| Compound | Space group | System | Theory | Remark | Common logarithm of the vacancy content per matrix atom that puts half of the S in S–vacancy complexes at 100 °C | Common logarithm of the vacancy content per matrix atom that puts half of the S in S–vacancy complexes at 400 °C | Common logarithm of the vacancy content per matrix atom that puts half of the S in S–vacancy complexes at 800 °C |
|---|---|---|---|---|---|---|---|
| Ru (ruthenium) | P63/mmc | S trapped at a vacancy | PBEsol on rescaled r2SCAN geometries | not checked against measurements; the small cell strains the interstitial, raising its energy | -73.9 | -41.9 | -27.0 |
| Ta (tantalum) | Im-3m | S trapped at a vacancy | DFT (r2SCAN) | not checked against measurements | -35.9 | -20.4 | -13.2 |